Computed values

(-111)-oriented monoclinic HfO$_2$ with a bare surface, band of the symmetric C-H stretch of CH3 bonded to N (the lower in wavenumber of 2 such; 2 modes per cell) at the reacting site after the step SiMe2(NMe2)2 → SiMe2(NMe2)* + NMe2*, slab model with a cell area of 1.3 nm² by DFT (PBEsol) (remark: not checked against measurements; the product may have lower forms; rough, from few k-points) => I$_{IR}$ per cell (in-plane, x + y) 250 km/mol
sinoite (disilicon dinitride oxide), C–N defect pair (CN–NO), -1 charge state, S = 1/2, symmetry close to C1 by HSE06 hybrid DFT => sum of C atomic spin populations 0.75 electrons, sum of N atomic spin populations 0.15 electrons, sum of O atomic spin populations 0.04 electrons, sum of Si atomic spin populations 0.06 electrons
the reaction Ir(Me-amd)(CO)2* → Ir(Me-amd)(CO)* + CO* on Ir(111) precovered with 7.4 Si per nm², 1.61 nm² cell, Me-amd: N,N'-dimethylacetamidinate by harmonic transition-state theory on r2SCAN+rVV10//rev-vdW-DF2 (remark: the same calculation in rev-vdW-DF2 missed its lab check on clean surfaces' barriers; the surface itself rearranges; the barrier may be far too high, as the path may not begin at the reactant's lowest pose; may be too fast, as any rise to the separated fragments isn't counted) => log10(k$_1$/s⁻¹), forward step, T = 200 °C -6.8, log10(k$_1$/s⁻¹), forward step, T = 300 °C -3.2, log10(k$_1$/s⁻¹), forward step, T = 400 °C -0.7
solid Re(C5HMe4)O3 (C5HMe4 has SMILES Cc1c(C)c(C)[cH-]c1C), molecular crystal, space group P21/c by PBE0-D4//rev-vdW-DF2 (remark: the same calculation in rev-vdW-DF2 missed its lab check on differences between like compounds) => static sublimation energy without vibrational contributions 119.0 kJ mol⁻¹, latent heat of sublimation at 298 K 113.3 kJ mol⁻¹, D4 dispersion correction to the static sublimation energy 94.1 kJ mol⁻¹
h-BN-like ZnO with 25% Cd substitution on the cation sublattice, layers constrained to be planar, epitaxial constraint: wurtzite-phase (0001), biaxial strain +2%, single quasirandom configuration, Zn$_{36}$Cd$_{12}$O$_{48}$ by r2SCAN meta-GGA (remark: not checked against measurements) => relative energy (wurtzite film = 0) 140.8 meV per formula unit
initially bare Cu(111), after adding 9.1 Cl per nm², one impact of a neutral 50 eV Ar atom, incident along the normal, aimed at a point 0.1 Å from the highest atom, which is Cl, on a line that passes 0.11 Å from Cl 1.6 Å above the top and 1.10 Å from Cu 0.4 Å below the top, slab at 0 K, at the moment of the greatest force on the projectile by RPBE on r2SCAN geometries (remark: not checked against measurements; one trajectory, not a mean) => PE vs. resting slab + distant projectile 25.37 eV
the reaction SiH2Cl2* → SiH2Cl* + Cl* on Ru/Si-terminated CsCl-type RuSi(110) precovered with 6.2 CO per nm², 0.97 nm² cell by rev-vdW-DF2 => Si–Cl distance in the transition state, breaking bond 2.45 angstrom, imaginary frequency of the transition state (magnitude, rigid slab) 139 cm-1, Q$_{ads}$^TS (Bader, net) -0.26 e, ΔZPE‡ (forward) -0.01 eV
otherwise clean (11-20)-oriented InN surface, reaction OH* → O* + H* (decomposition of an adsorbed fragment; the group's H moves to a surface N atom that is three or more bonds from its site, and its O atom bonds to a surface In atom that is two bonds from its site) at two bonded surface atoms (In-OH and N-H), 1.40 nm² simulation cell by r2SCAN+rVV10 (remark: this method missed its lab check on barriers; the reference surface relaxed to a lower form) => activation energy barrier (E$_a$) 0.75 eV, reverse activation energy 0.25 eV
I:CdS in the wurtzite (P6₃mc) structure at [I] = 2.8×10²⁰ cm⁻³, i.e. 1.39% of the S sites, neutral dopants in a periodic supercell, lattice constants fixed at the undoped r2SCAN+rVV10 values, without SOC by r2SCAN meta-GGA (remark: the same calculation in HSE06 missed its lab check) => BM shift (undoped host, RBA, same electron density n) 0.768 eV, rigid-band electron optical effective mass of the undoped host at equal carrier density 0.305 m0, unscreened plasma frequency ħω_p (rigid-band model of the undoped host, same electron density) 1.12 eV
cubic nickel monoaluminide (NiAl) (Pm-3m), randomly placed S atoms on Al sites, defect-to-lattice-site ratio 2.8:100, corresponding to 6% of the aluminum positions by DFT (PBEsol) => density of states at the Fermi level 0.39 states/(eV atom)
gas-phase dissociative electron attachment e⁻ + HfCl2(OiPr) → HfCl2⁻ + OiPr by CCSD(T)//ωB97X-D3(BJ) (remark: not checked against measurements) => minimum energy thermochemically required for the reaction at 0 K 4.04 eV
B at the coincidence-lattice interface of Ru(0001) on Ti(0001), area per solute 1.01 nm², surface cell ratio 16:13, relative rotation 13.9°, residual Ti strain 2.2% / 2.2% by r2SCAN meta-GGA (remark: this method missed its lab check; an idealized interface, with no sites tried inside the Ti; the conductor would break within itself first) => free-surface minus interface segregation energy per solute atom (Rice-Wang, negative = embrittling), with the solute on the Ti fracture surface 0.18 eV, change in ideal work of separation per area, solute remaining on the Ti surface 0.03 J m-2
Ge vacancy near the interface of pseudomorphic Si$_{0.5}$Ge$_{0.5}$ on Si(001), 7.7 Å into the Si$_{0.5}$Ge$_{0.5}$ from interface 1, site bonded to 3 Ge and 1 Si, Fermi level set to the Si$_{0.5}$Ge$_{0.5}$ valence-band maximum, relative to Ge by HISS (remark: one site in one model; a nearby site is lower; a lower state of another sort isn't counted; not checked against measurements) => defect formation energy in charge state 0 3.65 eV, defect formation energy in charge state -1 4.06 eV
α-In$_2$Se$_3$-type Al$_2$SSe$_2$ QL, atomic order Se-Al-S-Al-Se (bottom first), in a form with sixfold metals and the middle anion off-centre, on the polar form's lattice by r2SCAN+rVV10 (remark: not checked against measurements) => total energy referenced to the polar state 219.08 meV per 5-atom cell
(111) crystal plane of beta-phase PbF$_2$, as a surface, reaction Pb(OCH3)2* → Pb vacancy + Pb(OCH3)2(g) at a top Pb atom (originally bonded to 7 F), in-plane supercell area: 1.35 nm2 by ωB97M-V//r2SCAN+rVV10 (remark: not checked against measurements; may include a rearrangement of the surface; the vacancy's form may be peculiar to r2SCAN+rVV10) => etch product desorption energy 2.71 eV
a-GaZnO (Ga:Zn = 1:5), O atom (bonded to 1 Ga and 2 Zn; 2.87 Å from the defect) at an O vacancy with one H 2.3 Å away (charge -1; as H on metal; the missing O was bonded to 1 Ga and 3 Zn; the metals nearest to the vacant site are Zn at 1.3 Å, Ga at 1.5 Å, Zn at 2.0 Å, Zn at 2.4 Å and Zn at 3.5 Å) by r2SCAN meta-GGA (remark: not checked against measurements; a learned potential made the glass; metals trap two of the electrons, and in HSE06 such forms are almost never as stable as charge +1; without the cell's charged background, about 0.2 eV higher per unit of positive charge; with the core hole its sign may differ) => initial-state O 1s core-level binding energy shift relative to the O average in the defect-free film -0.27 eV, defect-induced initial-state shift in the O 1s binding energy of the same atom -0.05 eV
m-zirconia, Ge–Nb defect pair (GeZr–NbZr), charge 0, spin 1/2, about C1 symmetry, nucleus: O with 3 Zr at 2.10 to 2.22 Å, 2.42 Å from the atom with the most spin by HSE06 hybrid DFT (remark: this charge is never the stable one) => ¹⁷O principal hyperfine coupling constant (smallest in magnitude) -30.7 MHz, ¹⁷O A-tensor eigenvalue of intermediate magnitude -30.8 MHz, ¹⁷O A-tensor eigenvalue of largest magnitude -57.7 MHz, A$_{iso}$^core(¹⁷O) 6.89 MHz
monoclinic gallium oxide, Hf–N defect pair (HfGa–NO), charge 0, on the O site with 4 Ga at 1.87 to 2.07 Å and the Ga site with 6 O at 1.94 to 2.07 Å, atom: Ga with 5 O at 1.93 to 2.26 Å and 1 N at 1.95 Å, 1.9 Å from the defect by r2SCAN meta-GGA => ground-state partial charge on gallium from Bader analysis 1.93 e, Ga Bader charge variation ΔQ with respect to the perfect lattice -0.07 e
a-InGaO (In:Ga = 2:1), O atom (neighbours Ga at 1.84 Å (which has 4 O), Ga at 2.05 Å (5 O), In at 2.21 Å (6 O), In at 2.43 Å (6 O); 2.68 Å from the defect) at an O vacancy (charge 0; the missing O was bonded to 1 In and 2 Ga; nearest metals Ga at 1.5 Å, In at 2.1 Å, Ga at 2.1 Å, In at 3.0 Å and In at 3.5 Å), 1 eV line broadening, absolute energy scale set by the measured peak of ZnO by r2SCAN with half a core hole (remark: not checked against measurements; a learned potential made the glass) => O K-edge XANES peak height (absolute cross section, peak 1 of 2) 1.14 Mb, O K-edge absorption cross section at the 2nd of 2 peaks 0.92 Mb
4H-SiC (P63mc), As on Si's site next to vanadium (V, which isn't a vacancy) on Si's site, 4H polytype, charge 0, spin 1, on the hexagonal site of Si and the quasi-cubic site of Si, about Cs symmetry, nucleus: Si with 4 C at 1.84 to 1.90 Å, 3.1 Å from the atom with the most spin, mean of 2 alike by HSE06 hybrid DFT => site spin magnetisation (Voronoi-cell integration) 0.008 electrons, s-orbital spin population in the atom's PAW sphere 0.003 electrons, atomic p spin population ρ$_p$ (PAW sphere) 0.004 electrons
bixbyite indium oxide, C–Mo defect pair (CO–MoIn), lowest-energy configuration for each charge state by DD-r2SCAN (remark: not checked against measurements) => minimum principal component of the elastic dipole tensor, charge state +1, Fermi level at the valence band maximum (positive for expansion) -3.6 eV, intermediate principal value of the elastic dipole tensor (positive = expansive) for charge state +1, Fermi level at the VBM -1.9 eV, P$_{max}$(q = +1, E$_F$ = E$_{VBM}$), largest eigenvalue of the elastic dipole tensor (positive = expansion) 0.1 eV
amorphous InGaZnO4 (cooled at 270 K/ps), O atom (bonded to 2 Ga and 1 Zn; 3.41 Å from the defect) at an O vacancy with one H 3.5 Å away (charge -1; as H on metal; the missing O was bonded to 1 In and 3 Zn; the metals nearest to the vacant site are In at 1.6 Å, In at 1.8 Å, Zn at 2.0 Å, Zn at 3.6 Å and In at 3.9 Å) by HSE06 on r2SCAN geometries (remark: such values missed their lab check; a learned potential made the glass; metals trap two of the electrons, and in HSE06 such forms are almost never as stable as charge +1; includes a lasting rearrangement of the glass) => C_Q(¹⁷O) 5.75 MHz
wurtzite ZnO (P63mc), Cu on Zn's site next to a vacancy of O, net spin 0 μB at charge +1 and 1 μB at charge 0 by HISS (remark: a lower electronic state was found; one charge is never the lowest (negative U); such values missed their lab check) => relaxation energy in charge state +1, from the equilibrium geometry of charge state 0 2.95 eV
Zr-doped InAs (F-43m, 5.6×10²⁰ cm⁻³, 3.12% of In sites substituted), periodic array of neutral dopants, at the undoped r2SCAN+rVV10 lattice, site symmetry 222, no spin-orbit coupling by r2SCAN meta-GGA (remark: not checked against measurements; another form is close in energy, and other methods may prefer it; dopant states pin the Fermi level, so the carrier count is an estimate) => E$_F$ relative to the CB edge (undoped host, rigid bands, equal number of added electrons) 0.906 eV, density of states at the Fermi energy for a rigid-band model of the pristine host with equal electron density 3.1e+20 per eV per cm³